First-principles data

* AlVSc2O6 (#146): r²SCAN a 5.129 Å, cell parameter along the c axis 13.58 Å
* HfSe (I41md), (100) surface, 10.6 Å film: LDA VBM depth below vacuum 4.35 eV
* Zn2CuTi3(110) surface (#123), 3.9 Å thick: HSE vacuum work function 3.74 eV
* K2NiF4-type barium orthostannate, Ir substitutional on Sn, site fraction 1/5: HSE computed HOMO-LUMO gap 1.682 eV, M_tot per cell 1 μ_B, largest on-site spin moment 0.684 μ_B
* AlAg (#12): r²SCAN average DOS within approximately ±0.4 eV of the Fermi level 0.245 states/eV per atom
* AgCaGe2(001) surface (#62), 11.1 Å thick: HSE (remark: doubtful: it includes the strain energy of another functional's geometry) γ_surf 0.42 J m-2
* SnRhIrHf (#119): GGA-PBEsol bulk modulus 213 GPa
* RuZr6S (#2): r²SCAN average volume per atom 21.1 Å^3/atom
* Co6V7 (#166): r²SCAN a 4.680 Å, cell parameter along the c axis 23.98 Å, mass per unit volume 7.777 g/cm^3, average nearest-neighbor distance 2.350 Å, minimum atomic pair distance r_min 2.265 Å
* tetragonal BaO2 (I4/mmm), B substituting for O, 1 in 16: r²SCAN a 3.879 Å, cell parameter along the c axis 6.857 Å, mean shortest interatomic distance from the doping site 1.294 Å, volume change per atom 3.658 %
* PdBaO3(10-10) surface (#186), 14.7 Å thick: r2SCAN+D3(BJ) computed smallest valence-to-conduction band gap at the same k-point 2.006 eV
* TaNb5V2C4 (Pm), neutral Ta-on-Nb antisite (site 1 of 5), 24-atom cell: GGA-PBEsol average DOS within approximately ±0.4 eV of the Fermi level 0.476 states/eV per atom
* ZnPd5Se (#123), S substitutional on Se, site fraction 1/4: GGA-PBEsol average DOS within approximately ±0.4 eV of the Fermi level 0.331 states/eV per atom
* Cu2Ni5Ir (#71): LDA (remark: doubtful: the smearing may have much effect on the result) total magnetic moment per atom 0.00 μ_B/atom
* Al3CuCo (#160): SevenNet-l3i5 (machine-learned potential) average volume per atom 14.0 Å^3/atom
* chalcopyrite CuAlS2 (I-42d), Pt substituting for Cu, 1 in 8: r²SCAN a 5.303 Å, cell parameter along the c axis 10.50 Å, average of the 4 shortest interatomic distances from the doping site 2.392 Å, volume change per atom 0.765 %